Simulation summary

## MoVCu2Ge4 in P4mm
r²SCAN results
volume: 14.2 Å³ per atom

## Ga2AlAs3 in I-4m2
HSE06 results
calculated band gap: 1.77 eV

## AlGa3P2Sb2 in #156
PBEsol results
remark: without LO-TO splitting
highest zone-center phonon frequency: 411 cm⁻¹

## Sr3Sb2O8 in #166
PBEsol results
remark: doubtful: the cell is unstable against strain in DFT
elastic constant C11: 110.0 GPa
elastic constant C12: 45.18 GPa
elastic constant C13: 66.70 GPa
elastic constant C33: 216.2 GPa
elastic constant C44: -31.35 GPa

## ZnTiF6 in Fm-3m
r²SCAN results
formation energy: -3.28 eV per atom

## Ti3SrBa2O9 in #156
OFR2 results
volume: 12.4 Å³ per atom

## In2AuCu5 in #139
r²SCAN results
density: 10.54 g/cm³
mean distance to the nearest neighbour: 2.707 Å
lattice constant a: 5.689 Å
lattice constant c: 7.248 Å
mean distance from the Cu site to its 12 nearest neighbours: 2.753 Å

## LiICl2 in #194
PBEsol results
remark: doubtful: the cell is unstable against strain in DFT
elastic constant C11: 26.63 GPa
elastic constant C12: 10.16 GPa
elastic constant C13: 13.17 GPa
elastic constant C33: 99.03 GPa
elastic constant C44: -5.67 GPa